Calculated properties

At the DFT-PBEsol level, VO2 (P42/mnm) (on the lattice of TaO2) shows a density of states N(E) averaged over approximately E$_F$ ± 0.2 eV of 0.660 states/eV per atom and a spin polarization P close to the Fermi level of 97.16 %.
According to DFT-PBEsol, a sheet of LiC12 has a density of states N(E) averaged over approximately E$_F$ ± 0.2 eV of 0.168 states/eV per atom.
According to DFT-PBEsol, cesium vanadium oxide (CsVO$_2$) (P4/mmm) (remark: not the ground state) has a density of states N(E) averaged over approximately E$_F$ ± 0.2 eV of 1.008 states/eV per atom, an average Fermi velocity of 2.234 10⁵ m/s, a spin polarization P close to the Fermi level of 71.61 % and a highest spin magnetic moment among all atomic sites of 2.456 Bohr magnetons.
According to DFT-r2SCAN, the Ru-Pt compound Ru$_3$Pt (Pmm2) (under uniaxial strain of +1.6% in the [010] direction) has a density of states N(E) averaged over approximately E$_F$ ± 0.2 eV of 1.085 states/eV per atom, an average Fermi velocity of 3.934 10⁵ m/s, a strain-induced change in total energy of 4.841 meV per atom and a σ$_{uniaxial}$ (tensile > 0) of 7.195 GPa.
At the DFT-r2SCAN level, an ultrathin sheet of hafnium titanium molybdenum sulfide (HfTiMoS$_6$) shows a density of states N(E) averaged over approximately E$_F$ ± 0.2 eV of 0.287 states/eV per atom, a spin polarization P close to the Fermi level of 74.38 % and a highest spin magnetic moment among all atomic sites of 1.440 Bohr magnetons.
At the DFT (LDA) level, titanium molybdenum nitride (TiMo$_3$N$_4$) (P$\bar{3}$m1) (+2% (0001) biaxial strain) shows a density of states N(E) averaged over approximately E$_F$ ± 0.2 eV of 0.426 states/eV per atom, a strain-induced change in total energy of 15.87 meV per atom and a mean in-plane normal stress in the tension-positive convention of 13.34 GPa.
At the WC level, NaAuAs (P63/mmc) shows a density of states N(E) averaged over approximately E$_F$ ± 0.2 eV of 0.559 states/eV per atom.
At the SCAN level, ordered Sn$_{0.5}$Ge$_{0.5}$ (I$\bar{4}$m2) shows a density of states N(E) averaged over approximately E$_F$ ± 0.2 eV of 0.437 states/eV per atom and an average Fermi velocity of 12.61 10⁵ m/s.
According to RPBE, titanium tungsten oxide (TiWO$_5$) (Amm2) has a density of states N(E) averaged over approximately E$_F$ ± 0.2 eV of 0.080 states/eV per atom.
At the DFT-PBE level, hcp Ti shows a density of states N(E) averaged over approximately E$_F$ ± 0.2 eV of 1.091 states/eV per atom.
According to DFT-r2SCAN, zirconium silicide (ZrSi) (Cmmm) has a density of states N(E) averaged over approximately E$_F$ ± 0.2 eV of 0.409 states/eV per atom.
According to DFT-PBEsol, the Pt-Co-Pd compound PtCo$_5$Pd$_2$ (P3m1) has a density of states N(E) averaged over approximately E$_F$ ± 0.2 eV of 0.913 states/eV per atom, a spin polarization P close to the Fermi level of -48.83 % and a highest spin magnetic moment among all atomic sites of 1.765 Bohr magnetons.